Calculated properties

| Compound | Space group | Case | Functional | Remark | Result |
|---|---|---|---|---|---|
| hydrogenated amorphous silicon carbide (SiC:H) with 42% H (modelled as Si40C44H60) | - | reaction Si-Si + H2O → Si-OH + H-Si of one molecule with one Si-Si bond, at one 2.4 Å bond picked as typical, with the attacked Si bonded to 1 H, 1 C and 2 Si, and the leaving Si to 3 C and 1 Si at angles of 89°, 111° and 119° to the bond | r2SCAN on r2SCAN+rVV10 geometries | not checked against measurements; the glass is a bond-switching model | ΔE(free molecule + empty glass → pre-reaction complex) -0.29 eV |
| reaction CH3CHCHC* → CH2CHCHC* + H* on Si-terminated ZrSi2(021) (axes c < a < b) | - | - | optB88-vdW//rev-vdW-DF2 | not checked against measurements | reaction energy for separately adsorbed reactants and products -0.11 eV |
| gas-phase dissociative ionization e⁻ + Nb(NMe2)4 → Nb(NMe2)3⁺ + NMe2 + 2 e⁻ | - | - | PBE0-D3(BJ)//ωB97X-D3(BJ) | not checked against measurements | thermodynamic energy threshold E$_{thr}$ at 0 K 8.52 eV |
| a 2-atom Au cluster on 4H-SiC(0001), with one H on each top Si atom | - | lowest form found, including any reaction with the surface | r2SCAN+rVV10 | this method missed its lab check; it reacts with the surface, and a lower structure may well be missing | per-atom dissociation energy of the supported cluster into isolated adatoms 1.04 eV; energy per atom relative to the bulk metal 1.50 eV; average energy per atom needed to remove all atoms of the cluster from the surface to vacuum as free atoms 2.32 eV |
| CH$_4$ on Si$_{0.5}$Ge$_{0.5}$(100) with Si–OH and Ge–H on every dimer, arranged on alternate sides of the row | - | not dissociated, surface concentration 0.82E14 cm-2 | r2SCAN+rVV10 | one random arrangement of the alloy | minimum non-bonding separation of adsorbate C from surface H 2.26 Å; largest Δr(C–H) upon adsorption 0.004 Å |
| CaCu5-type SrCu$_5$ | P6/mmm | - | hybrid DFT (HSE06) | not checked against measurements | Fermi surface area (both spin channels included) 28.4 Å⁻²; Fermi velocity averaged over the Fermi surface 9.46 ×10⁵ m/s; Fermi-level DOS per atom 0.353 states/(eV atom) |
| amorphous oxide with a metal composition of In:Ga:Zn = 5:1:3 | - | O atom (bonded to 1 In, 1 Ga and 1 Zn at 1.77 to 2.18 Å), defect-free, melt-quenched sample 1 | DFT (r2SCAN) | such values missed their lab check; a learned potential made the glass | C_Q(¹⁷O) 4.22 MHz; electric field gradient asymmetry parameter 0.67 |
| diffusion of the W self-interstitial along the (114)[1-10] symmetric tilt grain boundary in C11b WSi2 | - | - | DFT (PBEsol) | not checked against measurements | defect segregation energy, E$_{seg}$, from the WSi$_2$ bulk to the boundary (negative for attraction) -5.88 eV |
| cubic BAs | F-43m | Sn on As's site, charge -1, no free-carrier scattering, 1e20 defects/cm³ | HSE06 (partly with r2SCAN force constants) + T-matrix and Boltzmann transport | the same calculation in r2SCAN missed its lab check on dopants that give free carriers | decrease in the lattice contribution to the thermal conductivity at 300 K 88 %; added lattice thermal resistivity Δ(1/κ$_L$) at 300 K 4.3 m K/kW |
| InGaZnO$_4$ quenched into the amorphous state at 3 K ps⁻¹ | - | In atom (neighbours O at 2.01, 2.03, 2.05 and 2.14 Å; nearest metal Zn at 2.86 Å; 2.47 Å from the defect) at an O vacancy (charge +2; the missing O was bonded to 1 In, 1 Ga and 2 Zn; nearest metals Zn at 2.1 Å, Zn at 2.3 Å, In at 2.5 Å, Zn at 3.0 Å and Ga at 3.1 Å) | DFT (r2SCAN) | not checked against measurements; a learned potential made the glass; includes a lasting rearrangement of the glass; without the cell's charged background, about 0.2 eV higher per unit of positive charge; with the core hole its sign may differ | In 1s binding energy shift without final-state effects, relative to the In average in the defect-free film 0.36 eV; defect-induced initial-state shift in the In 1s binding energy of the same atom 0.59 eV |
| amorphous SiO$_2$ surface with an OH density of 4.1 nm⁻² | - | reaction O-H* + RuO4 → O-RuO3(OH)* at a full inhibitor layer of benzotriazole (bound by benzotriazole + OH* → C6H4N3* + H2O; 2.1 per nm²), less one molecule per cell,, lateral cell area 1.45 nm², under 10 Pa of gas | transition-state theory on HSE06-D3(BJ)//r2SCAN+rVV10 | not checked against measurements; one patch of a glass that a learned potential made; the reference layer relaxed to a lower form; the slab has a lower form; with estimated vibrations | lg(k/s⁻¹) for the reaction starting from the adsorbed state, 250 °C -2.6 |
| gaseous IrClBr3 | - | name: tribromochloroiridium | ωB97M-V without VV10//ωB97X-D3(BJ) | not checked against measurements; a ground state's spin is unsure | average static electronic dipole polarizability 19.5 Å³ |
| Mg at the Σ9 (221)[1-10] symmetric tilt grain boundary in fcc Cu | - | substituting for Cu, 1.3 solute atoms per nm² | LAK + Landauer transport | the same calculation in r2SCAN missed its lab check on pure metals' clean boundaries; may not be converged | change in specific resistance relative to the clean grain boundary -0.010 fΩ m²; RA 0.244 fΩ m²; mean electron reflection probability 21.8 %; Landauer conductance per unit cross-sectional area 0.8900 ×10¹⁵ S/m² |
| polar Pca2₁ phase of ZrO$_2$ with 3.12 cat.% Sc and F on 1.56% of anion sites | - | stress-free, Zr$_{31}$ScO$_{63}$F SQS supercell, one configuration | r2SCAN+rVV10 | - | ρ 5.972 g cm⁻³; effective phonon frequency of the polar modes 308 cm⁻¹ |
| cubic diamond (C) | - | $\mathrm{B_{i}}$ defect | DFT (r2SCAN) | this charge state isn't settled | minimum B–C interatomic distance in charge state +1 1.32 Å |
| vitreous Si$_3$N$_4$ | - | one Ne atom, bottleneck site of one supercell, within a ring formed by 5 Si and 5 N atoms, centred 1.28 Å from the closest atom of the undistorted network, shortest contact Ne···Si = 2.08 Å | PBE0-D3(BJ) on r2SCAN+rVV10 geometries | not checked against measurements; a learned potential made the glass; bonds of the glass change | permeation energy barrier ΔE$_{perm}$ (top of the easiest pathway through the glass, with the free gas as zero) 4.51 eV; activation energy for diffusion, from the most stable site to the top of the easiest path through the glass 4.30 eV |